{"formula": "RbTcCl₅", "sg": "C2/c", "xc": "r2SCAN+rVV10", "E_f [eV/atom]": -1.43}
{"formula": "V₄O₇F₆", "sg": "R3", "xc": "r2SCAN+U", "calculated minimum direct band gap [eV]": 3.07}
{"formula": "Pb2(BF4)F3", "sg": "P3", "xc": "DFT-PBE", "net magnetic moment μ [Bohr magnetons per atom]": 0.00}
{"formula": "K₂W₃Mo₃Se₆", "sg": "P6̄", "xc": "Slack's formula on r2SCAN's elastic constants", "Slack-model lattice thermal conductivity κ_L at 300 K [W m-1 K-1]": 1.1}